MS-B86bl predicts that Sb substituting for Si (next to 3 Ge and 1 Sn) in Si2GeSn (R-3m) (1 in 16) (remark: doubtful: it includes the strain energy of another functional's geometry) has an energy of substitution of 0.5 eV.
DFT (PBEsol) gives a Cr-for-W substitution in MoWS<sub>2</sub>Se<sub>2</sub> (Pmn2<sub>1</sub>) (sublattice concentration 1/4) (remark: doubtful: it includes the strain energy of another functional's geometry) an energy of substitution of 0.6 eV.
r2SCAN+rVV10 predicts that an I-for-Br substitution (site 1 of 2) in PdTl<sub>2</sub>FBr<sub>3</sub> (Amm2) (sublattice concentration 1/12) has an energy of substitution of 0.4 eV.
DFT (r2SCAN) predicts that an Ir-for-Ru substitution in intermetallic MgSc<sub>3</sub>Ru<sub>2</sub> (P4/mmm) (sublattice concentration 1/8) has an energy of substitution of -1.1 eV.
hybrid DFT (HSE06) predicts that a Sr-for-Ba substitution (site 2 of 3) in barium lanthanum titanium oxide Ba<sub>3</sub>LaTi<sub>4</sub>O<sub>12</sub> (P4/mmm) (sublattice concentration 1/6) (remark: doubtful: it includes the strain energy of another functional's geometry) has an energy of substitution of -0.4 eV.
hybrid DFT (HSE06) gives a Sn-for-Sb substitution in RhSbSe (P2<sub>1</sub>3) (sublattice concentration 1/16) (remark: doubtful: it includes the strain energy of another functional's geometry) an energy of substitution of 0.9 eV.
DFT (r2SCAN) predicts that In substituting for Au in BaAuGe (P63/mmc) (1 in 8) (remark: doubtful) has an energy of substitution of 0.0 eV.
r2SCAN+D3(BJ) gives a Si-for-Pt substitution in Cr3Si-type PtTi<sub>3</sub> (sublattice concentration 1/8) an energy of substitution of 0.5 eV.
SevenNet-0 (machine-learned potential) gives Sn substituting for Se (site 4 of 4) in NbSe2 (P-6m2) (1 in 24) (remark: doubtful: it includes the strain energy of another functional's geometry) an energy of substitution of 1.4 eV.
DFT (r2SCAN) predicts that a Zn-for-In substitution in Ni3Sn-type InTi<sub>3</sub> (sublattice concentration 1/6) has an energy of substitution of 0.5 eV.
PET-OMat-S (machine-learned potential) predicts that a Be-for-Mg substitution in intermetallic RbNaMg<sub>2</sub>Bi<sub>2</sub> (P4mm) (sublattice concentration 1/8) has an energy of substitution of 1.6 eV.
PET-OMat-S (machine-learned potential) predicts that Mg substituting for Sn in chalcopyrite CdSnAs2 (I-42d) (1 in 8) has an energy of substitution of 0.3 eV.
DFT (PBEsol) gives a Se-for-P substitution in protactinium phosphide Pa<sub>3</sub>P<sub>4</sub> (I-43d) (sublattice concentration 1/16) an energy of substitution of -0.2 eV.
hybrid DFT (HSE06) gives a substitutional Pb atom (14-fold site) in Cr (Pm-3n) (sublattice concentration 1/32) (remark: doubtful: it includes the strain energy of another functional's geometry) an energy of substitution of 3.6 eV.
TM gives a Co-for-As substitution (8-fold site) in niobium arsenide NbAs<sub>2</sub> (C2/m) (sublattice concentration 1/24) (remark: doubtful: it includes the strain energy of another functional's geometry) an energy of substitution of 3.0 eV.
DFT (r2SCAN) predicts that Pb substituting for Si in RbAu3Si (R3) (1 in 7) has an energy of substitution of 0.7 eV.
DFT (PBEsol) gives S substituting for O (site 1 of 4) in PbB4O7 (Pmn21) (1 in 28) (remark: doubtful: the cell isn't fully relaxed) an energy of substitution of 4.5 eV.
hybrid DFT (HSE06) predicts that a Pt-for-Fe substitution in intermetallic FeAl<sub>6</sub> (Cmcm) (sublattice concentration 1/4) has an energy of substitution of -2.2 eV.
r2SCAN-L predicts that S substituting for P in TaP (I41md) (1 in 18) (remark: doubtful: it includes the strain energy of another functional's geometry) has an energy of substitution of -0.1 eV.
hybrid DFT (HSE06) gives Al substituting for Zn (site 3 of 4) in Cd3Zn4O7 (Cm) (1 in 12) an energy of substitution of -3.2 eV.
r2SCAN-L predicts that As substituting for Sb in Sb2Se2Te (R-3m) (1 in 14) (remark: doubtful: it includes the strain energy of another functional's geometry) has an energy of substitution of 0.3 eV.
BEEF-vdW gives Sr substituting for Ba in BaTaSe3 (P63/mmc) (1 in 6) (remark: doubtful: it includes the strain energy of another functional's geometry) an energy of substitution of 0.5 eV.
PET-MAD-S 1.6 (machine-learned potential) gives a Pb-for-As substitution in SnLa<sub>4</sub>AsS<sub>2</sub> (P2/m) (sublattice concentration 1/4) an energy of substitution of 2.4 eV.
r2SCAN+SOC gives a Sb-for-Te substitution in TiHfSe<sub>3</sub>Te (P3m1) (sublattice concentration 1/4) (remark: doubtful: it includes the strain energy of another functional's geometry) an energy of substitution of 1.3 eV.
DFT (PBEsol) predicts that Zn substituting for Mg in MgCuSnS4 (Imma) (1 in 4) has an energy of substitution of 1.5 eV.
DFT (r2SCAN) predicts that a S-for-Te substitution in chalcopyrite AlAgTe<sub>2</sub> (sublattice concentration 1/16) has an energy of substitution of -0.7 eV.
N12 gives a Pd-for-Rh substitution in intermetallic HfRhCoIn (I-4m2) (sublattice concentration 1/8) (remark: doubtful: it includes the strain energy of another functional's geometry) an energy of substitution of 0.4 eV.
MACE-MPA-0 (machine-learned potential) predicts that a S-for-O substitution (site 2 of 2) in strontium calcium oxide Sr<sub>5</sub>CaO<sub>6</sub> (C2/m) (sublattice concentration 1/24) has an energy of substitution of 2.6 eV.
DFT (PBEsol) gives a Pd-for-Ge substitution in CuAl2-type FeGe<sub>2</sub> (sublattice concentration 1/16) an energy of substitution of 0.3 eV.
r2SCAN+SOC predicts that a Cd-for-Sn substitution in intermetallic Zr<sub>3</sub>Nb<sub>2</sub>Sn<sub>3</sub> (P6<sub>3</sub>/mcm) (sublattice concentration 1/12) has an energy of substitution of 1.3 eV.
hybrid DFT (HSE06) predicts that Ge substituting for Ga in GaBP2 (Pmc21) (1 in 8) has an energy of substitution of 1.8 eV.
PET-OMat-S (machine-learned potential) gives an Ir-for-Ni substitution in zirconium nickel silicide ZrNi<sub>2</sub>Si<sub>2</sub> (I4/mmm) (sublattice concentration 1/10) an energy of substitution of -0.1 eV.